DFT results

1. wurtzstannite copper zinc germanium sulfide, calcium substituting for copper, 1 in every 8 substituted: PBEsol ΔE_sub -1.57 eV